Crystal; Case; Theory; Effective number of nearest neighbors of O; Mean bond length around O [Å]
antipolar orthorhombic (Pbca) Hf0.5Zr0.5O2 with Sr on 6.25% of the cation sites and compensating vacancies on 3.12% of the O sites; clamped to the polar phase's (111) plane at 0% biaxial strain, in its own lowest orientation, one quasi-random Hf15Zr15Sr2O62 cell; r2SCAN+rVV10; 3.3; 2.136